Compound & System & Functional & Deformation energy of the surface [eV] & Deformation energy of the adsorbate [eV] & Interaction energy of the deformed adsorbate and surface [eV] & Nonlocal dispersion term of the adsorption energy [eV] & Zero-point energy change on adsorption [eV] & Highest harmonic wavenumber of the adsorbate [cm-1] \\
\hline
RuO₄/Pd(111), clean surface & coverage 0.95 per nm², intact & r2SCAN+rVV10 & 0.06 & 0.56 & -3.17 & -0.45 & -0.01 & 936 \\